Calculated properties

With AM05, we obtain for Hf4Zr2TiIrSi8 (space group Pm) (remark: doubtful: it includes the strain energy of another functional's geometry) a mixing energy relative to Hf4Ti3IrSi8 and Hf4Zr3IrSi8 in the Pm structure of 8.554 meV atom⁻¹.